Calculated properties

We ran r²SCAN+rVV10 on a slab model of the monoclinic Hf₀.₅Zr₀.₅O₂ (001) surface (P21/c, free-standing, 6 cation layers) (Hf planes alternating with Zr planes, H₂O coverage: 3 per 27 Å² cell on each face) (remark: not checked against measurements; some molecules are loosely bound and turn easily; sensitive to the arrangement of H) and found that its magnitude of the difference between its faces' vacuum levels is 0.25 eV and its change in ionisation energy from the bare film (from the bulk band edge, mean of both faces) is -1.83 eV.
When an isolated TiO₂(112) slab of 6 cation layers cleaved from bulk anatase (I41/amd) (1 HF adsorbed on each surface per 29 Å² cell) is calculated with PBEsol on r²SCAN+rVV10 geometries (remark: not checked against measurements; sensitive to the arrangement of H), the magnitude of the difference between its faces' vacuum levels is 0.01 eV.
We ran HSE06 on r²SCAN+rVV10 geometries on a slab model of the monoclinic ZrO₂ (010) surface (P21/c, free-standing, 6 cation layers) (1 HCl adsorbed on each surface per 27 Å² cell) (remark: not checked against measurements; sensitive to the arrangement of H) and found that its magnitude of the difference between its faces' vacuum levels is 0.00 eV and its change in ionisation energy from the bare film (from the bulk band edge, mean of both faces) is 0.26 eV.
We ran PBEsol on r²SCAN+rVV10 geometries on a slab model of the monoclinic HfO₂ (100) surface (P21/c, free-standing, 6 cation layers) (after replacement of 1 O with 1 NH per 27 Å² on each of the two surfaces) (remark: not checked against measurements; sensitive to the arrangement of H) and found that its magnitude of the difference between its faces' vacuum levels is 0.00 eV.